Simulation summary

Task: estimate the DFT-PBEsol result for YTaO4 (P2_1, #4) (+2.4% biaxial strain in the (001) plane).
Answer: elastic strain energy 14.22 meV per atom and average in-plane stress (σxx + σyy)/2 (tensile > 0) 8.159 GPa

Q: What does DFT-PBEsol give for InGaPSb (Pmm2)?
A: The unit cell dimension a is 4.186 Å, the length of lattice vector b is 4.253 Å, the cell length c is 6.030 Å, the density is 5.217 g cm⁻³, the mean nearest-neighbor separation is 2.519 Å and the shortest P–X distance (X in the first shell) is 2.444 Å.

Task: estimate the EAM (force field) result for PtAgCu2 (C2/m, #12).
Answer: average volume per atom 13.7 Å3/atom

Q: What does DFT (LDA) give for ordered Mg0.5Zn0.5O (P3m1, #156) (P3m1 order with 17% unlike pairs)?
A: The average volume per atom is 11.5 Å3/atom.

Task: estimate the HSEsol result for AlBAs2 (R3m).
Answer: computed band gap 1.02 eV

Q: What does SevenNet-l3i5 (machine-learned potential) give for Cd3InGaO6 (R3m) (remark: without LO-TO splitting)?
A: The highest phonon wavenumber at q = 0 (without LO–TO splitting) is 592 cm⁻¹.

Task: estimate the DFT-PBE result for PtPd2NiSi4 (Pm) (+2.25% uniaxial strain along [010], other dimensions held).
Answer: mean nearest-neighbor separation 2.405 Å, shortest Si–X distance (X in the first shell) 2.378 Å and largest Si–ligand distance in the first coordination shell 2.947 Å

Q: What does r²SCAN+rVV10 give for Ge6SSe3Te2 (C2/m, #12)?
A: The ΔEf is -0.10 eV/atom.